First-principles data

Compound	Case	Theory	Remark	log10(R_Mo(110)/R_Al₂O₃) for uptake at 150 °C	log10(R_Mo(110)/R_Al₂O₃) for uptake at 250 °C
bare Mo(110) surface relative to amorphous Al₂O₃ with 7.2 OH nm⁻²	initial uptake of GaCl3 with no inhibitor, precursor at 10 Pa	transition-state theory on rev-vdW-DF2//r²SCAN+rVV10 (no better than guessing on published processes)	this method missed its lab check on sticking probabilities; first steps on ideal surfaces, not a film's selectivity; one patch of a glass that a learned potential made; the slab has a lower form; this approach missed its lab check on selectivity; uptake on Al2O3 may be too high; uptake on Mo(110) may be too high	0.0	0.6